DFT results

Compound	Symmetry	Case	Theory	Remark	Result
Fe4 Mn1	R-3m, No. 166	(0001) surface, 4.0 Å film	MEAM (force field)	-	surface energy 2.45 J/m^2
In3Al2Sb5	R3m	(11-20) surface, 9.0 Å film	HSE06	-	calculated minimum direct band gap 1.661 eV
Ba5 Ga2 Sr1 Zn6	P1, No. 1	middle pair	HSE06	-	density of states within about 0.4 eV of the Fermi energy 0.692 states/eV per atom
Au9 Ti1	C2/m, No. 12	-	PBEsol	-	minimum optical phonon frequency ω_min at the Γ point (imaginary modes negative) 44.12 1/cm
Al5 Co4 Ir1	Cmmm, No. 65	(100) surface, 8.1 Å film	r²SCAN	-	workfunction 4.95 eV
Ag4 In5	C2/m, No. 12	Zn-for-In substitution (Zn_In) (10-fold site), 1 in 15	r²SCAN	-	substitution energy 0.12 eV
Cu1 Pt2	Pnma, No. 62	-	r²SCAN	-	calculated E_gap 0.00 eV
SiSSe	C2/m	As substituting for S, 6.25% As	rVV10	-	calculated HOMO-LUMO gap 0.475 eV
As1 P3	R3, No. 146	neutral P vacancy (V_P), 36-atom cell, As-rich	r2SCAN+rVV10	-	defect formation energy 1.99 eV
Bi4 Ge1 S7	Cm, No. 8	neutral Bi vacancy (V_Bi) (site 4 of 4), 36-atom cell, from the pure elements	rVV10	-	defect formation energy 2.09 eV
Ag2 Cs3 K1 Sb2	Pm, No. 6	-	r²SCAN	-	bulk elastic modulus 16 GPa
MoCoGa	F-43m	Ni substituting for Co, 1 in 8	r²SCAN	doubtful	substitution energy 0.36 eV